First-principles data

GaInSe2 (P3m1), 2D sheet, 2 layers by HSE06@PBE => calculated smallest direct gap 1.762 eV
Mg3RhAg2 (P-3m1), neutral Mg-on-Rh antisite, 48-atom cell by r2SCAN => mean outward shift of the defect site's first shell of neighbours 0.154 Å, largest shift of a host atom 0.178 Å
RhCaSiN (P4/nmm) by r2SCAN+D3(BJ) => density of states within about 0.2 eV of the Fermi level 0.168 states/eV per atom
Al2Zr3O (P4_132) by PBEsol (remark: without LO-TO splitting) => highest zone-center phonon 461 cm-1